Calculated properties

gaseous PO(OMe), name: methoxooxophosphorus / ωB97X-D3(BJ) / shortest P-O distance (center to ligand): 1.468 Å / longest P-O distance (center to ligand): 1.598 Å / O-P-O angle: 112 degrees